Relaxed structures from a DFT study of interstitial O near the interface of amorphous HfO2 on amorphous InGaZnO4

They can include metastable forms and reference structures, such as a clean host or a free molecule. Learned potentials proposed many of the starting structures, and made any amorphous part.

A periodic cell (Ga20Hf40In20O161Zn20), relaxed in r2SCAN:
261
Lattice="11 0 0 0 11 0 0 0 26.3517" pbc="T T T"
O 7.88 1.052 0.051
O 6.059 8.414 0.111
In 1.727 9.333 0.24
O 4.371 5.731 0.45
O 5.192 0.095 0.465
Ga 0.879 4.364 0.721
O 3.44 8.283 0.686
In 9.524 2.186 0.889
O 10.392 5.628 0.888
Zn 5.251 2.035 0.993
O 0.212 7.996 1.123
O 7.652 9.797 1.536
Zn 7.003 7.533 1.597
O 7.206 5.46 1.68
In 4.848 9.585 1.825
In 1.897 1.065 1.915
In 9.714 9.59 1.878
O 0.754 10.325 1.861
O 0.793 2.878 1.997
O 1.855 5.4 1.986
Zn 7.281 0.615 2.064
O 3.681 2.161 2.191
Ga 9.014 5.547 2.245
In 3.655 6.617 2.246
O 6.667 2.451 2.318
O 8.81 7.492 2.314
Ga 0.668 6.803 2.471
O 9.258 3.7 2.633
O 9.264 0.909 2.681
O 5.387 7.773 2.784
O 3.22 10.465 2.845
Zn 2.95 3.783 2.873
Zn 6.218 4.223 2.866
O 1.989 7.864 3.144
O 4.532 4.857 3.438
O 5.875 10.891 3.394
O 10.482 5.965 3.648
Ga 1.625 9.654 3.599
Zn 4.243 0.956 3.72
Zn 8.201 2.465 3.827
In 0.122 3.878 3.8
O 10.359 9.34 3.952
O 1.266 0.66 4.112
O 7.701 6.008 4.506
In 9.159 7.632 4.524
In 10.246 0.419 4.648
O 2.016 4.015 4.578
In 5.824 7.215 4.753
Ga 6.882 10.404 4.83
O 3.706 6.804 4.879
O 6.832 3.267 5.011
O 7.33 8.675 4.983
O 10.204 2.673 5.205
O 8.23 0.664 5.28
O 3.787 1.794 5.39
In 3.704 4.782 5.518
O 2.072 9.461 5.454
Ga 7.304 4.822 5.854
Zn 5.526 2.122 6.015
Ga 3 7.99 6.05
In 2.061 0.711 6.13
O 5.999 0.09 6.296
O 5.675 5.607 6.287
O 9.917 7.569 6.487
O 4.771 8.45 6.643
O 0.035 10.864 6.576
Zn 0.406 8.859 6.768
Ga 10.692 3.079 6.947
Ga 7.869 0.959 7.133
O 1.851 7.385 7.319
O 0.083 4.816 7.382
O 8.351 4.901 7.37
Ga 4.922 10.11 7.426
O 3.346 4.505 7.547
O 1.115 2.075 7.618
Ga 9.764 6.122 7.565
O 6.519 2.196 7.693
Zn 5.578 6.969 7.692
O 3.216 10.764 7.71
O 9.27 2.208 7.832
Zn 1.776 5.583 7.991
O 8.635 10.677 8.202
In 10.598 0.494 8.641
O 7.22 7.28 8.652
O 0.601 9.39 8.744
In 7.79 3.458 8.878
O 5.886 10.352 8.939
Ga 4.224 4.592 9.229
O 4.512 6.502 9.226
In 7.663 9.183 9.203
Ga 2.356 10.043 9.205
Zn 5.415 1.38 9.298
Zn 2.105 2.316 9.301
O 10.21 6.642 9.328
O 3.955 2.799 9.687
O 1.519 0.494 9.902
O 6.142 4.575 9.907
Ga 10.914 8.278 10.027
O 3.562 8.903 9.978
O 2.441 5.393 10.089
O 7 2.009 10.318
In 6.309 6.677 10.519
Ga 3.112 7.144 10.496
O 9.953 1.157 10.619
O 9.325 9.033 10.601
O 4.34 0.45 10.682
O 8.855 4.002 10.664
Ga 9.586 5.716 10.806
O 1.135 2.887 10.931
Ga 4.891 9.76 11.042
O 1.375 7.869 11.082
O 6.525 8.835 11.061
In 8.116 0.641 11.342
Zn 0.674 0.554 11.648
Zn 6.884 3.637 11.584
Ga 1.791 4.448 11.626
O 8.138 6.47 11.608
O 0.034 5.25 11.831
O 4.515 6.825 11.844
In 4.005 1.958 11.962
In 10.261 3.123 12.028
O 3.543 3.968 12.218
In 8.6 8.444 12.53
O 0.295 9.926 12.615
O 6.096 1.229 12.798
O 4.415 9.591 12.833
Ga 4.481 5.354 12.914
O 7.315 2.112 12.968
Ga 1.028 8.268 12.961
O 8.189 10.518 13.031
O 6.179 4.614 13.111
O 2.619 1.047 13.229
O 10.677 1.531 13.258
O 10.368 7.431 13.34
O 2.008 6.626 13.424
O 1.174 3.853 13.539
Zn 5.59 8.358 13.593
Zn 7.82 5.768 13.696
O 9.41 4.467 13.84
O 7.258 7.627 13.853
Zn 10.13 10.686 13.926
Hf 0.171 5.636 14.073
Zn 3.212 10.31 14.13
Hf 1.352 2.068 14.465
Hf 7.228 0.857 14.707
O 4.247 5.515 14.746
O 1.849 8.817 14.698
O 5.52 2.254 15.227
Hf 2.943 7.104 15.275
Hf 5.654 4.226 15.425
O 4.678 8.19 15.351
O 8.828 10.78 15.44
O 0.57 0.263 15.48
O 7.363 5.134 15.592
O 8.329 2.293 15.676
O 1.601 5.619 15.807
O 10.143 5.946 15.843
O 5.936 10.777 15.805
O 2.773 2.56 15.868
O 0.007 2.751 15.918
O 3.204 10.727 16.03
Hf 9.155 4.189 16.132
Hf 9.899 1.092 16.532
Hf 4.404 1.223 16.602
Hf 1.271 9.728 16.707
Hf 5.797 8.972 16.845
O 7.468 7.962 16.957
O 2.341 7.84 17.131
O 10.741 8.228 17.092
O 5.399 4.343 17.361
Hf 0.523 6.378 17.399
Hf 1.696 3.335 17.486
O 10.833 4.321 17.632
O 10.447 10.584 17.809
O 8.278 4.597 17.919
O 5.036 7.39 17.96
O 5.805 1.474 18.063
Hf 9.006 8.734 18.139
Hf 6.733 6.086 18.183
O 9.284 1.95 18.272
O 3.425 2.288 18.282
O 2.203 10.276 18.352
O 2.059 5.138 18.536
O 5.03 9.932 18.532
O 7.893 10.367 18.535
O 0.978 1.992 18.704
Hf 3.485 8.499 19.038
Hf 5.189 3.221 19.165
O 8.099 7.178 19.23
Hf 9.776 3.749 19.277
O 10.556 6.144 19.298
Hf 9.654 0.399 19.632
Hf 2.513 0.839 19.714
O 5.818 5.296 19.738
O 1.631 7.783 19.712
Hf 6.277 0.253 19.75
O 9.955 8.986 19.959
O 6.808 2.51 20.177
O 4.521 1.272 20.387
Hf 1.347 5.767 20.355
O 8.594 4.764 20.513
O 0.492 0.176 20.624
O 2.959 9.931 20.628
O 9.661 2.189 20.744
O 0.365 4.047 20.719
O 4.23 7.605 20.677
O 4.133 3.83 20.796
O 8.084 0.158 20.902
Hf 9.237 6.659 20.92
Hf 0.755 9.128 21.062
O 2.236 2.012 21.401
O 5.963 9.92 21.45
Hf 4.647 5.722 21.601
Hf 7.51 3.55 21.749
O 0.13 7.024 21.75
Hf 0.341 2.251 21.871
O 7.906 7.823 21.868
O 2.517 5.919 21.973
Hf 4.1 2.335 22.327
O 6.49 5.208 22.298
Hf 4.161 9.222 22.266
Hf 7.884 9.777 22.388
O 2.062 8.68 22.611
O 10.068 9.555 22.568
O 4.007 0.224 22.845
O 6.138 2.425 22.881
O 8.932 5.616 22.853
O 5.076 7.388 23.099
O 4.133 4.295 23.219
O 8.698 2.894 23.259
Hf 1.521 6.95 23.447
O 0.589 0.827 23.453
O 0.387 3.408 23.522
Hf 7.232 6.729 23.565
O 8.503 0.117 24.001
O 7.24 8.768 24.112
O 3.248 2.121 24.301
Hf 9.683 4.424 24.349
Hf 10.387 10.424 24.375
O 3.946 9.269 24.521
O 6.111 0.309 24.562
Hf 7.296 1.996 24.579
O 0.079 6.028 24.596
O 2.945 6.345 24.703
Hf 4.114 0.245 24.872
O 5.881 5.842 24.896
O 0.604 8.638 24.89
Hf 1.191 2.072 25.003
Hf 4.003 4.361 25.187
O 8.482 6.357 25.257
Hf 4.569 7.424 25.338
O 8.24 3.602 25.622
O 5.57 3.07 25.721
Hf 7.266 10.03 25.787
O 10.781 0.818 25.922
O 10.745 3.359 25.935
Hf 10.151 7.289 25.87
O 9.291 9.258 25.898
O 2.258 3.702 26.008
O 2.374 0.396 26.118
Zn 6.869 4.848 26.24

A periodic cell (Ga20Hf40In20O161Zn20), relaxed in r2SCAN:
261
Lattice="11 0 0 0 11 0 0 0 26.3517" pbc="T T T"
O 7.933 1.037 0.083
O 6.105 8.382 0.107
In 1.771 9.293 0.241
O 4.417 5.703 0.445
O 5.253 0.062 0.465
Ga 0.89 4.326 0.713
O 3.485 8.248 0.681
O 10.395 5.567 0.846
In 9.612 2.118 0.929
Zn 5.281 2.011 1
O 0.245 7.939 1.127
O 7.662 9.772 1.546
Zn 7.016 7.457 1.58
O 7.22 5.388 1.692
In 4.893 9.541 1.819
In 1.92 1.023 1.902
In 9.742 9.543 1.87
O 0.791 10.271 1.854
O 0.778 2.821 1.978
O 1.876 5.356 1.976
Zn 7.312 0.587 2.06
O 3.696 2.125 2.174
Ga 9.042 5.476 2.205
In 3.694 6.57 2.251
O 8.817 7.431 2.28
O 6.686 2.386 2.358
Ga 0.705 6.761 2.483
O 9.265 3.63 2.637
O 9.301 0.803 2.659
O 5.423 7.726 2.78
O 3.259 10.432 2.824
Zn 2.984 3.748 2.863
Zn 6.281 4.168 2.958
O 2.028 7.823 3.134
O 4.561 4.8 3.44
O 5.906 10.854 3.377
O 10.49 5.906 3.613
Ga 1.674 9.617 3.578
Zn 4.277 0.925 3.702
In 0.134 3.819 3.807
Zn 8.242 2.416 3.912
O 10.358 9.255 3.932
O 1.268 0.603 4.088
O 2.031 3.971 4.549
O 7.692 5.934 4.535
In 9.148 7.558 4.503
In 10.241 0.328 4.628
O 3.735 6.755 4.835
In 5.842 7.157 4.764
Ga 6.883 10.353 4.833
O 6.806 3.236 5.02
O 7.335 8.625 4.96
O 8.209 0.638 5.242
O 10.176 2.593 5.169
O 3.789 1.738 5.368
O 2.123 9.419 5.421
In 3.697 4.746 5.527
Ga 7.285 4.768 5.914
Ga 3.013 7.928 6.012
In 2.068 0.636 6.1
Zn 5.493 2.087 6.055
O 5.991 0.019 6.307
O 5.656 5.566 6.308
O 9.893 7.46 6.456
O 0.036 10.738 6.513
O 4.766 8.379 6.663
Zn 0.406 8.719 6.711
Ga 10.637 2.973 6.94
Ga 7.819 0.902 7.124
O 1.826 7.253 7.195
O 0.073 4.713 7.297
O 8.322 4.807 7.427
Ga 4.905 10.044 7.434
O 1.101 1.986 7.55
O 3.335 4.454 7.546
Ga 9.758 6.009 7.536
O 6.478 2.141 7.717
Zn 5.525 6.896 7.744
O 3.206 10.715 7.7
O 9.218 2.098 7.79
Zn 1.74 5.496 7.999
O 8.555 10.506 8.057
In 10.533 0.298 8.525
O 7.175 7.185 8.685
O 0.623 9.249 8.656
In 7.762 3.363 9.003
O 5.821 10.277 8.998
Zn 2.106 2.173 9.208
In 7.627 9.096 9.223
Ga 2.339 9.946 9.182
Zn 5.342 1.304 9.334
Ga 4.193 4.5 9.261
O 4.503 6.37 9.291
O 10.307 6.528 9.266
O 3.935 2.706 9.606
O 1.432 0.374 9.818
O 3.54 8.759 9.875
Ga 10.935 8.18 9.969
O 6.09 4.407 10.095
O 2.352 5.312 10.088
O 6.948 1.85 10.301
O 9.964 0.981 10.396
O 9.11 3.879 10.507
O 9.333 8.897 10.495
O 4.117 0.37 10.591
In 6.316 6.51 10.566
Ga 3.083 7.045 10.555
Ga 9.633 5.609 10.718
Ga 4.828 9.72 10.902
O 1.538 2.586 11.064
O 1.362 7.858 11.096
O 6.413 8.705 11.06
In 8.222 0.673 11.351
Zn 0.594 0.727 11.528
O 8.198 6.38 11.562
Ga 1.686 4.325 11.651
Zn 6.487 3.161 11.843
In 3.655 1.898 11.928
O 0.003 5.17 11.894
O 4.505 6.772 11.912
O 3.446 4.005 12.262
In 8.625 8.351 12.44
In 9.764 3.323 12.52
O 0.261 10.047 12.566
O 4.234 9.563 12.699
O 5.559 1.621 12.814
O 8.029 2.209 12.841
O 8.178 10.341 12.855
Ga 4.435 5.298 13.014
Ga 1.013 8.401 12.951
O 10.711 1.562 13.054
O 6.161 4.587 13.249
Zn 5.503 8.343 13.332
O 2.47 1.06 13.433
O 2 6.734 13.447
O 10.387 7.516 13.355
O 1.028 3.895 13.69
Zn 7.652 5.861 13.747
O 7.168 7.679 13.755
Zn 9.901 10.844 13.777
O 9.274 4.785 13.963
Hf 0.214 5.768 14.142
Zn 3.207 10.364 14.113
Hf 6.772 1.378 14.462
Hf 1.159 2.083 14.566
O 1.813 8.906 14.703
O 4.271 5.584 14.831
O 8.489 0.368 15.189
Hf 2.988 7.203 15.244
O 4.707 8.333 15.187
O 5.03 2.385 15.298
O 0.366 0.285 15.498
O 7.484 3.015 15.459
Hf 5.755 4.28 15.52
O 10.321 2.7 15.591
O 5.825 10.976 15.727
O 1.625 5.772 15.794
O 7.233 5.593 15.918
O 10.169 6.021 15.937
O 3.116 10.746 16.032
O 2.375 2.529 16.103
Hf 9.041 4.332 16.12
Hf 9.707 1.036 16.528
Hf 4.351 1.187 16.714
Hf 5.817 9.12 16.687
Hf 1.278 9.799 16.702
O 7.575 8.335 16.824
O 2.415 7.94 17.129
O 10.798 8.277 17.128
O 5.355 4.374 17.44
Hf 0.597 6.431 17.414
O 10.972 4.224 17.53
Hf 1.834 3.39 17.805
O 5.129 7.495 17.846
O 10.45 10.616 17.83
O 8.332 4.604 17.977
O 5.866 1.531 18.09
Hf 6.718 6.119 18.073
Hf 9.05 8.806 18.131
O 9.269 2.021 18.241
O 3.486 2.27 18.419
O 5.038 10.04 18.427
O 2.221 10.355 18.364
O 2.165 5.278 18.588
O 8.006 10.509 18.58
O 0.984 2.029 18.927
Hf 3.533 8.556 18.988
O 8.118 7.209 19.1
Hf 5.287 3.263 19.207
Hf 9.851 3.821 19.232
O 10.597 6.075 19.251
Hf 9.681 0.518 19.641
O 5.864 5.333 19.714
O 1.649 7.837 19.693
Hf 6.341 0.314 19.767
Hf 2.564 0.827 19.808
O 9.959 8.845 20.009
O 6.889 2.533 20.224
Hf 1.391 5.841 20.398
O 4.601 1.275 20.457
O 8.662 4.819 20.497
O 4.274 7.619 20.616
O 3.032 9.937 20.622
O 0.488 0.154 20.663
O 9.685 2.293 20.735
O 0.474 4.084 20.72
O 4.17 3.842 20.804
Hf 9.257 6.732 20.825
O 8.157 0.199 20.956
Hf 0.752 9.126 21.077
O 6.02 9.914 21.423
O 2.294 1.995 21.488
Hf 4.707 5.74 21.563
O 0.151 7.015 21.746
Hf 7.652 3.585 21.768
Hf 0.387 2.309 21.87
O 7.921 7.806 21.854
O 2.58 5.958 21.992
Hf 4.214 9.216 22.249
Hf 4.182 2.35 22.348
O 6.527 5.2 22.28
Hf 7.928 9.765 22.387
O 2.094 8.691 22.601
O 10.092 9.522 22.591
O 4.068 0.211 22.856
O 6.233 2.458 22.908
O 8.938 5.548 22.853
O 5.109 7.377 23.071
O 4.176 4.295 23.22
O 8.819 2.838 23.264
O 0.594 0.835 23.453
O 0.469 3.427 23.529
Hf 1.56 6.964 23.462
Hf 7.273 6.7 23.554
O 8.543 0.1 24.027
O 7.273 8.759 24.105
O 3.312 2.116 24.324
Hf 9.72 4.418 24.361
Hf 10.43 10.415 24.386
O 3.997 9.249 24.515
O 6.159 0.31 24.568
Hf 7.377 1.979 24.563
O 0.112 6.026 24.587
O 2.97 6.341 24.718
Hf 4.162 0.227 24.876
O 5.914 5.833 24.886
O 0.642 8.626 24.894
Hf 1.235 2.049 24.995
Hf 4.02 4.333 25.181
O 8.515 6.368 25.244
Hf 4.607 7.405 25.325
O 8.235 3.619 25.575
O 5.589 3.071 25.756
Hf 7.296 10.012 25.779
O 10.848 0.774 25.943
O 10.76 3.302 25.923
Hf 10.179 7.27 25.868
O 9.327 9.247 25.921
O 2.274 3.686 26.006
O 2.422 0.361 26.113
Zn 6.826 4.783 26.259

A periodic cell (Ga20Hf40In20O161Zn20), relaxed in r2SCAN:
261
Lattice="11 0 0 0 11 0 0 0 26.3517" pbc="T T T"
O 7.882 1.037 0.044
O 6.06 8.402 0.084
In 1.72 9.334 0.224
O 4.369 5.724 0.444
O 5.176 0.1 0.469
Ga 0.873 4.359 0.718
O 3.432 8.284 0.679
In 9.522 2.179 0.888
O 10.378 5.618 0.884
Zn 5.232 2.037 1
O 0.205 7.989 1.115
O 7.625 9.784 1.525
Zn 6.988 7.526 1.587
O 7.184 5.447 1.687
In 4.835 9.586 1.823
O 0.749 10.318 1.846
In 1.886 1.065 1.915
In 9.698 9.592 1.854
Zn 7.267 0.61 2.05
O 0.768 2.871 1.991
O 1.842 5.394 1.984
O 3.665 2.174 2.201
Ga 8.997 5.534 2.236
In 3.638 6.622 2.219
O 6.641 2.444 2.341
O 8.793 7.48 2.304
Ga 0.65 6.796 2.468
O 9.259 0.871 2.635
O 9.228 3.683 2.641
O 5.369 7.771 2.776
O 3.204 10.47 2.838
Zn 2.944 3.795 2.889
Zn 6.19 4.227 2.89
O 1.979 7.851 3.138
O 5.849 10.887 3.385
O 4.509 4.899 3.457
O 10.461 5.956 3.64
Ga 1.614 9.643 3.579
Zn 4.234 0.961 3.722
Zn 8.145 2.471 3.846
In 0.104 3.873 3.791
O 10.343 9.325 3.923
O 1.228 0.661 4.092
O 7.676 6.015 4.525
In 9.136 7.633 4.515
In 10.199 0.411 4.592
O 1.995 4.032 4.581
In 5.806 7.216 4.746
Ga 6.846 10.413 4.826
O 3.688 6.855 4.934
O 6.771 3.291 5.031
O 7.303 8.687 4.978
O 8.178 0.709 5.22
O 10.191 2.67 5.194
O 3.744 1.776 5.392
O 2.091 9.485 5.432
In 3.659 4.835 5.535
Ga 7.272 4.834 5.882
In 2.028 0.673 6.092
Zn 5.433 2.196 6.08
Ga 3.015 8.051 6.11
O 5.973 0.134 6.299
O 5.646 5.629 6.304
O 9.919 7.566 6.472
O 10.984 10.78 6.491
O 4.771 8.51 6.701
Zn 0.402 8.839 6.774
Ga 10.613 3.109 6.939
Ga 7.729 0.992 7.084
O 0.058 4.824 7.408
O 8.345 4.906 7.379
O 1.831 7.485 7.381
O 3.268 4.524 7.549
Ga 4.889 10.183 7.46
O 0.987 1.983 7.609
Ga 9.734 6.151 7.59
O 9.184 2.189 7.75
O 6.461 2.263 7.732
Zn 5.594 6.998 7.704
O 3.161 10.792 7.718
Zn 1.728 5.659 8.043
O 8.481 10.611 8.048
In 10.409 0.44 8.426
O 7.238 7.259 8.664
In 7.823 3.477 8.937
O 0.619 9.602 8.851
O 5.804 10.454 8.995
Zn 1.968 2.383 9.186
Ga 4.178 4.59 9.225
O 4.514 6.502 9.208
In 7.558 9.194 9.216
O 10.266 6.757 9.31
Ga 2.397 10.093 9.271
Zn 5.495 1.417 9.45
O 3.889 2.738 9.581
O 6.08 4.514 9.951
O 2.408 5.456 10.037
O 3.632 8.991 10.045
Ga 10.898 8.4 10.075
O 2.086 0.563 10.296
O 10.082 0.957 10.4
O 7.177 2.009 10.351
O 9.162 4.01 10.463
Ga 3.155 7.2 10.486
In 6.31 6.628 10.558
O 9.256 9.096 10.602
Ga 9.657 5.744 10.751
O 1.223 2.91 10.94
O 6.477 8.765 11.032
O 1.393 7.928 11.061
O 4.954 0.666 11.231
Ga 4.938 9.831 11.189
In 8.291 0.551 11.308
Zn 0.606 0.464 11.544
In 3.334 1.88 11.597
Zn 6.504 3.424 11.616
Ga 1.763 4.546 11.597
O 8.19 6.447 11.583
O 4.49 6.789 11.81
O 0.063 5.323 11.872
O 3.489 3.979 12.13
In 10.205 3.221 12.204
O 0.191 9.853 12.547
In 8.584 8.446 12.556
O 8.52 1.958 12.933
Ga 4.384 5.351 12.912
O 4.359 9.449 12.909
Ga 1.053 8.259 12.962
O 7.796 10.44 12.959
O 10.903 1.473 13.125
O 7.074 2.214 13.107
O 6.106 4.649 13.085
O 2.689 1.04 13.375
O 2.053 6.645 13.418
O 10.385 7.453 13.393
O 1.153 3.874 13.575
Zn 7.796 5.713 13.636
Zn 5.641 8.376 13.744
O 9.445 4.522 13.883
O 7.279 7.565 13.855
Zn 10.296 10.706 13.967
Hf 0.207 5.687 14.124
Zn 3.283 10.329 14.194
Hf 1.391 2.093 14.49
Hf 7.269 0.856 14.654
O 1.853 8.832 14.706
O 4.235 5.518 14.756
O 5.476 2.203 15.169
Hf 3.009 7.158 15.292
O 8.911 10.796 15.302
Hf 5.635 4.183 15.379
O 0.586 0.275 15.526
O 4.742 8.211 15.489
O 7.361 5.051 15.552
O 8.296 2.258 15.76
O 1.63 5.681 15.805
O 5.975 10.762 15.775
O 2.785 2.578 15.925
O 10.964 2.739 15.901
O 10.165 5.93 15.902
Hf 9.156 4.179 16.119
O 3.186 10.725 16.093
Hf 9.873 1.097 16.532
Hf 4.433 1.19 16.606
Hf 1.276 9.707 16.711
O 7.52 7.76 16.922
Hf 5.968 9.037 16.994
O 10.771 8.205 17.096
O 2.386 7.841 17.156
O 5.412 4.333 17.336
Hf 0.558 6.361 17.414
Hf 1.715 3.285 17.546
O 10.866 4.279 17.669
O 10.302 10.538 17.787
O 8.298 4.566 17.922
O 5.851 1.496 18.049
Hf 6.761 6.059 18.147
O 5.133 7.465 18.066
Hf 8.992 8.645 18.122
O 9.268 1.889 18.312
O 3.439 2.252 18.322
O 7.516 10.04 18.284
O 2.091 10.231 18.408
O 4.875 10.038 18.511
O 2.094 5.105 18.553
O 0.959 1.898 18.708
Hf 3.502 8.493 19.032
Hf 5.218 3.228 19.162
Hf 9.769 3.689 19.273
O 10.574 6.15 19.31
O 8.118 7.131 19.259
Hf 6.27 0.238 19.688
Hf 9.829 0.367 19.655
Hf 2.562 0.793 19.73
O 5.828 5.272 19.729
O 1.657 7.746 19.721
O 9.983 9.045 19.915
O 6.829 2.506 20.192
O 4.56 1.254 20.402
Hf 1.359 5.741 20.356
O 8.621 4.719 20.525
O 2.986 9.903 20.639
O 8.128 0.031 20.685
O 0.578 0.157 20.685
O 0.373 4.024 20.705
O 4.244 7.598 20.697
O 9.711 2.132 20.776
O 4.149 3.82 20.794
Hf 9.247 6.608 20.934
Hf 0.792 9.087 21.055
O 2.27 2.012 21.385
O 5.986 9.931 21.45
Hf 4.655 5.713 21.583
Hf 7.498 3.56 21.764
O 0.136 7.022 21.754
Hf 0.383 2.256 21.887
O 7.933 7.814 21.86
O 2.52 5.899 21.978
Hf 4.118 2.327 22.325
O 6.494 5.225 22.294
Hf 4.185 9.212 22.272
Hf 7.905 9.77 22.331
O 10.082 9.567 22.539
O 2.082 8.66 22.617
O 4.013 0.218 22.847
O 6.147 2.417 22.894
O 8.931 5.607 22.859
O 5.091 7.394 23.116
O 4.147 4.287 23.213
O 8.698 2.902 23.263
Hf 1.525 6.934 23.446
O 0.61 0.826 23.461
O 0.398 3.413 23.531
Hf 7.233 6.739 23.571
O 8.505 0.137 23.947
O 7.27 8.783 24.08
O 3.257 2.124 24.302
Hf 9.681 4.418 24.36
Hf 10.381 10.43 24.354
O 3.945 9.266 24.527
O 6.11 0.305 24.569
Hf 7.307 1.984 24.579
O 0.077 6.024 24.6
O 2.945 6.327 24.7
Hf 4.114 0.244 24.873
O 5.885 5.833 24.895
O 0.595 8.639 24.879
Hf 1.196 2.064 25.015
Hf 3.999 4.347 25.178
O 8.479 6.36 25.257
Hf 4.565 7.412 25.331
O 8.239 3.594 25.633
O 5.568 3.069 25.734
Hf 7.26 10.017 25.772
O 10.774 0.811 25.913
O 10.743 3.35 25.934
Hf 10.147 7.29 25.863
O 9.287 9.267 25.887
O 2.257 3.695 26.014
O 2.369 0.402 26.117
Zn 6.848 4.825 26.249
